Calculated properties

Within PBEsol, the (010) surface of HfZrBi (Pnma) (7.8 Å film) is found to have a surface energy of 1.60 J/m². Within r²SCAN, Al8Si(101) (I4/mmm) (10.8 Å film) is found to have a surface energy of 1.06 J/m². In the lab, TaC (phase not stated) shows a mean surface energy of 1.29 J/m² (1373 K). rock-salt tantalum carbide(001) (8.9 Å film) was studied in LDA (remark: doubtful: it includes the strain energy of another functional's geometry), where its surface energy equals 2.02 J/m². Within r2SCAN+D3(BJ), the (100) surface of Cs2CdGeTe4 (I-42m) (9.0 Å film) is found to have a surface energy of 0.28 J/m². Within HSE06, AgPd2Ca3(110) (P4/mmm) (5.0 Å film) (remark: doubtful: it includes the strain energy of another functional's geometry) is found to have a surface energy of 0.61 J/m². Within HSE06, the (11-20) surface of In4P2AsSb (P3m1) (10.7 Å film) (remark: doubtful: it includes the strain energy of another functional's geometry) is found to have a surface energy of 0.42 J/m². The (0001) surface of TaRu3 (R-3m) (15.4 Å film) was studied in HSE06 (remark: doubtful: it includes the strain energy of another functional's geometry), where its surface energy equals 2.39 J/m². The (110) surface of Mo3Cr4 (I4/mmm) (4.2 Å film) was studied in HISS (remark: doubtful: it includes the strain energy of another functional's geometry), where its surface energy equals 3.49 J/m². Within PET-OMAD-S (machine-learned potential), the (11-20) surface of CsLuTe2 (R-3m) (4.4 Å film) is found to have a surface energy of 0.20 J/m². Within r²SCAN, AuKCl2(11-20) (P63/mmc) (7.4 Å film) is found to have a surface energy of 0.12 J/m². WTa2TiN4(11-20) (P3m1) (7.2 Å film) was studied in PBEsol, where its surface energy equals 3.11 J/m². Cu4Pt(110) (I4/mmm) (5.8 Å film) was studied in HSE06 (remark: doubtful: it includes the strain energy of another functional's geometry), where its surface energy equals 1.58 J/m². Within PET-OMat-S (machine-learned potential), the (101) surface of Hf4FeSi (P4/mcc) (8.2 Å film) is found to have a surface energy of 1.81 J/m². The (010) surface of Au4InSn2 (Pbam) (5.2 Å film) was studied in HSE06 (remark: doubtful: it includes the strain energy of another functional's geometry), where its surface energy equals 0.57 J/m². Within r²SCAN, In3Hf5(110) (P4/mmm) (10.9 Å film) is found to have a surface energy of 1.63 J/m². Within PBEsol, Sn2Au3(010) (Fdd2) (10.4 Å film) is found to have a surface energy of 0.59 J/m².